DFT results

We ran r2SCAN+rVV10 on F-43m GaSb(111)A on R-3 MgTiO3(0001) and found that its ideal work of separation is 0.84 J/m², its closest atomic contact across the interface is 2.08 Å and its interface dipole is 1.35 eV.

When a Pnma Cr3C (010)/P-4m2 AlGaAs2 (100) [zincblende (110)] junction is calculated with r2SCAN+rVV10 (remark: this method failed a lab check: work of separation), the ideal work of separation is 3.33 J/m².

We ran r2SCAN+rVV10 on an Im-3m Ra (110)/P4/mmm MnPt (110) junction and found that its ideal work of separation is 1.83 J/m², its closest atomic contact across the interface is 3.03 Å and its ΔΦ (film relative to the substrate) is -2.22 eV.

We ran r2SCAN+rVV10 on the Ni (001)/TaN-terminated TaN (11−21) (ε-TaN structure) interface and found that its ideal work of separation is 3.57 J/m², its work of adhesion (limited to the metal's work of cohesion) is 3.57 J/m², its angle of contact is 77 deg and its interfacial separation is 1.82 Å.